Simulation summary

At the r2SCAN+rVV10 level, Ga3AlN2Sb2 (space group R3m) shows an electronic density of states near the Fermi level (within about 0.2 eV) of 0.281 states/eV per atom.
According to PBEsol, cotunnite-type CaH2 (space group Pnma) has a ΔHf of -0.6 eV per atom. When it is measured, the formation enthalpy is -186.2 kJ/mol (298 K).
At the rVV10 level, PtTe (space group R-3m) shows an electronic density of states near the Fermi level (within about 0.2 eV) of 0.514 states/eV per atom and a mean Fermi velocity ⟨vF⟩ of 7.334 10⁵ m/s.
According to rev-vdW-DF2, tellurobismuthite (Bi2Te3) (-1.5% uniaxial strain along [11-20]) has a total energy per atom referenced to zero strain of 1.167 meV atom⁻¹ and a longitudinal stress in uniaxial tension (+) or compression (−) of -0.691 GPa.
At the HISS level, NiPt5Fe2 (space group I4/mmm) (-1.2% biaxial strain in the (001) plane) shows a total magnetic moment per atom of 1.3 μ_B/atom.
According to r2SCAN, CdCN2 (space group I-42d) (on the lattice of ZnCN2) (remark: without LO-TO splitting) has an ω_max(Γ) of 2108 cm⁻¹.
At the PBEsol level, LiLu2NbO6 (space group R3) shows a Hill shear modulus of 53.92 GPa, a Young's modulus (Voigt–Reuss–Hill average) of 129.5 GPa, an elastic constant C11 of 209.2 GPa, an elastic constant C12 of 88.22 GPa and an elastic constant C13 of 23.68 GPa.
According to HSE06, Rb2CsTeH (space group P4/mmm) has a calculated band gap Eg of 3.1 eV.
According to HSE06, CaLaRuCu (space group Amm2) has a calculated band gap Eg of 0.0 eV.
According to PET-OMAD-S (machine-learned potential), SnPb3S3Se (space group Pmmm) has a ΔHf of -0.5 eV per atom.
At the PBEsol level, NbRuSi2 (space group P4/nmm) shows a lowest zone-center optical phonon frequency (negative if imaginary) of 119.2 cm⁻¹.
At the HISS+SOC level, Ba2SbZnN (space group P4/mmm) (remark: doubtful) shows an electronic density of states near the Fermi level (within about 0.2 eV) of 0.520 states/eV per atom.